First-principles data

Task: estimate the DFT (r2SCAN) result for monoclinic AgO₁₂Pd₇ in P2/m, #10.
Answer: maximum local magnetic moment 0.18 Bohr magnetons, spontaneous magnetization 0.03 T, modulus of the electron spin polarization P(E_F) 22 % and energy change from FM to the most stable non-FM ordering 6 meV per magnetic atom

Task: estimate the DFT (r2SCAN) result for monoclinic S₄Se₄TlV₄ in Cm, #8 (remark: the magnetic order is undecided).
Answer: maximum local magnetic moment 1.36 Bohr magnetons, spontaneous magnetization 0.18 T, modulus of the electron spin polarization P(E_F) 52 % and energy change from FM to the most stable non-FM ordering 1 meV per magnetic atom

Q: What does DFT (r2SCAN) give for K3Pd8Hg in Cm (remark: the magnetic order is undecided)?
A: The maximum local magnetic moment is 0.12 Bohr magnetons, the spontaneous magnetization is 0.02 T, the modulus of the electron spin polarization P(E_F) is 15 % and the energy change from FM to the most stable non-FM ordering is 1 meV per magnetic atom.

Q: What does DFT (r2SCAN) give for monoclinic Gd₄O₄Se₄Ti in C2/m, #12 (remark: the magnetic order is undecided)?
A: The maximum local magnetic moment is 6.85 Bohr magnetons, the spontaneous magnetization is 0.00 T and the energy change from FM to the most stable non-FM ordering is -4 meV per magnetic atom.

Q: What does DFT (r2SCAN) give for LiMnPd2 in Fm-3m (remark: the magnetic order is undecided)?
A: The maximum local magnetic moment is 4.12 Bohr magnetons, the spontaneous magnetization is 0.96 T, the modulus of the electron spin polarization P(E_F) is 5 % and the energy change from FM to the most stable non-FM ordering is 4 meV per magnetic atom.

Task: estimate the vdW-DF-cx result for Cs2La2GeTe2 in R-3m.
Answer: maximum local magnetic moment 0.01 Bohr magnetons, spontaneous magnetization 0.01 T and modulus of the electron spin polarization P(E_F) 18 %

Q: What does hybrid DFT (HSE06) give for rhombohedral ClKMn₁₅S₁₅ in R3m, #160?
A: The maximum local magnetic moment is 4.45 Bohr magnetons, the spontaneous magnetization is 0.10 T and the energy change from FM to the most stable non-FM ordering is -62.3 meV per magnetic atom.

Q: What does DFT (r2SCAN) give for hexagonal AlLa₃S₇Ti in P6₃, #173 (remark: the magnetic order is undecided)?
A: The maximum local magnetic moment is 1.22 Bohr magnetons, the spontaneous magnetization is 0.08 T and the energy change from FM to the most stable non-FM ordering is 0.0 meV per magnetic atom.

Task: estimate the r²SCAN+U result for rhombohedral B₂GeNiO₆ in R3̄, #148 (remark: the magnetic order is undecided).
Answer: maximum local magnetic moment 1.74 Bohr magnetons, spontaneous magnetization 0.27 T and energy change from FM to the most stable non-FM ordering 0.0 meV per magnetic atom

Q: What does DFT (r2SCAN) give for orthorhombic AmF₂ in Pnma, #62?
A: The maximum local magnetic moment is 6.24 Bohr magnetons, the spontaneous magnetization is 0.00 T and the energy change from FM to the most stable non-FM ordering is -4 meV per magnetic atom.

Q: What does hybrid DFT (HSE06) give for rhombohedral Al₃FeO₆ in R3, #146 (remark: the magnetic order is undecided)?
A: The maximum local magnetic moment is 3.98 Bohr magnetons and the spontaneous magnetization is 0.00 T.

Task: estimate the r²SCAN+rVV10 result for hexagonal CrN₄Si₂ in P6₃/mmc, #194.
Answer: maximum local magnetic moment 1.03 Bohr magnetons, spontaneous magnetization 0.00 T and energy change from FM to the most stable non-FM ordering -55.5 meV per magnetic atom

Q: What does DFT (r2SCAN) give for Nd10SiO4(AsO4)9 in I-4 (remark: 4f moments left out; the magnetic order is undecided)?
A: The maximum local magnetic moment is 0.18 Bohr magnetons, the spontaneous magnetization is 0.01 T and the energy change from FM to the most stable non-FM ordering is 0.0 meV per magnetic atom.

Q: What does DFT (r2SCAN) give for orthorhombic B₂BrCo₄La₃Si₂ in Amm2, #38 (remark: the magnetic order is undecided)?
A: The maximum local magnetic moment is 0.07 Bohr magnetons, the spontaneous magnetization is 0.00 T, the modulus of the electron spin polarization P(E_F) is 0.00 % and the energy change from FM to the most stable non-FM ordering is 0.0 meV per magnetic atom.

Task: estimate the DFT (r2SCAN) result for monoclinic Co₇Pt₃ in C2/m, #12.
Answer: maximum local magnetic moment 2.15 Bohr magnetons, spontaneous magnetization 1.41 T, modulus of the electron spin polarization P(E_F) 65 % and energy change from FM to the most stable non-FM ordering 75 meV per magnetic atom

Q: What does DFT (r2SCAN) give for trigonal Ba₂C₁₉Mg₇Sc₈Zr₁₆ in P3m1, #156 (remark: the magnetic order is undecided)?
A: The maximum local magnetic moment is 0.07 Bohr magnetons, the spontaneous magnetization is 0.01 T and the modulus of the electron spin polarization P(E_F) is 4 %.

Q: What does r²SCAN+rVV10 give for MnTh2N3 in Immm?
A: The maximum local magnetic moment is 2.37 Bohr magnetons, the spontaneous magnetization is 0.00 T, the modulus of the electron spin polarization P(E_F) is 0.00 % and the energy change from FM to the most stable non-FM ordering is -82.4 meV per magnetic atom.

Q: What does DFT (r2SCAN) give for BaScGe in P4/nmm?
A: The maximum local magnetic moment is 0.33 Bohr magnetons, the spontaneous magnetization is 0.11 T, the modulus of the electron spin polarization P(E_F) is 24 % and the energy change from FM to the most stable non-FM ordering is 20 meV per magnetic atom.

Task: estimate the DFT (r2SCAN) result for hexagonal B₃Fe in P6₃/mmc, #194.
Answer: maximum local magnetic moment 2.07 Bohr magnetons, spontaneous magnetization 0.79 T, modulus of the electron spin polarization P(E_F) 36 % and energy change from FM to the most stable non-FM ordering 14 meV per magnetic atom

Q: What does DFT (r2SCAN) give for 2H-niobium(IV) sulfide in P6₃/mmc, #194?
A: The maximum local magnetic moment is 0.44 Bohr magnetons, the spontaneous magnetization is 0.00 T and the energy change from FM to the most stable non-FM ordering is -6 meV per magnetic atom.

Q: What does DFT (r2SCAN) give for triclinic Cu₂₁Mn₃O₃₂P₅Si₃ in P1, #1?
A: The maximum local magnetic moment is 3.97 Bohr magnetons, the spontaneous magnetization is 0.00 T and the energy change from FM to the most stable non-FM ordering is -3 meV per magnetic atom.

Task: estimate the DFT (r2SCAN) result for orthorhombic Ni₄PrRu in Cmmm, #65 (remark: 4f moments left out).
Answer: maximum local magnetic moment 1.12 Bohr magnetons, spontaneous magnetization 0.42 T, modulus of the electron spin polarization P(E_F) 40 % and energy change from FM to the most stable non-FM ordering 26 meV per magnetic atom

Q: What does DFT (r2SCAN) give for rhombohedral Mn₆Pt₂₁Th in R3̄, #148?
A: The maximum local magnetic moment is 4.12 Bohr magnetons, the spontaneous magnetization is 0.76 T, the modulus of the electron spin polarization P(E_F) is 6 % and the energy change from FM to the most stable non-FM ordering is 15 meV per magnetic atom.

Q: What does DFT (LDA) give for orthorhombic Ni₈P in Cmmm, #65 (remark: the magnetic order is undecided)?
A: The maximum local magnetic moment is 0.54 Bohr magnetons, the spontaneous magnetization is 0.26 T, the modulus of the electron spin polarization P(E_F) is 67 % and the energy change from FM to the most stable non-FM ordering is 0.0 meV per magnetic atom.

Q: What does DFT (r2SCAN) give for BaYGe in P4/nmm?
A: The maximum local magnetic moment is 0.30 Bohr magnetons, the spontaneous magnetization is 0.00 T, the modulus of the electron spin polarization P(E_F) is 0.00 % and the energy change from FM to the most stable non-FM ordering is -5.1 meV per magnetic atom.

Q: What does DFT (r2SCAN) give for tetragonal Co₂N₄Sr₅ in P4/ncc, #130?
A: The maximum local magnetic moment is 1.60 Bohr magnetons, the spontaneous magnetization is 0.00 T and the energy change from FM to the most stable non-FM ordering is -8 meV per magnetic atom.

Q: What does DFT (r2SCAN) give for orthorhombic NiO₄V₂ in Imma, #74?
A: The maximum local magnetic moment is 1.50 Bohr magnetons, the spontaneous magnetization is 0.32 T, the modulus of the electron spin polarization P(E_F) is 100 % and the energy change from FM to the most stable non-FM ordering is -115 meV per magnetic atom.

Task: estimate the DFT (r2SCAN) result for rhombohedral Ca₃CoNaO₆ in R3̄c, #167.
Answer: maximum local magnetic moment 1.42 Bohr magnetons, spontaneous magnetization 0.18 T and energy change from FM to the most stable non-FM ordering 2 meV per magnetic atom

Task: estimate the r²SCAN+rVV10 result for BiMnSbSe2S2 in P21.
Answer: maximum local magnetic moment 4.26 Bohr magnetons, spontaneous magnetization 0.00 T and energy change from FM to the most stable non-FM ordering -16.5 meV per magnetic atom

Q: What does DFT (r2SCAN) give for hexagonal Ni₄Pd₂₁Zr₇ in P6₃/mmc, #194?
A: The maximum local magnetic moment is 1.33 Bohr magnetons, the spontaneous magnetization is 0.00 T, the modulus of the electron spin polarization P(E_F) is 0.00 % and the energy change from FM to the most stable non-FM ordering is -13 meV per magnetic atom.

Task: estimate the DFT (r2SCAN) result for Ti3O5 in Cmcm.
Answer: maximum local magnetic moment 0.52 Bohr magnetons, spontaneous magnetization 0.25 T, modulus of the electron spin polarization P(E_F) 100 % and energy change from FM to the most stable non-FM ordering 5 meV per magnetic atom

Task: estimate the DFT (r2SCAN) result for rhombohedral HfIn₃₀MnO₄₈ in R3̄, #148 (remark: the magnetic order is undecided).
Answer: maximum local magnetic moment 4.00 Bohr magnetons, spontaneous magnetization 0.05 T, modulus of the electron spin polarization P(E_F) 84 % and energy change from FM to the most stable non-FM ordering 0.0 meV per magnetic atom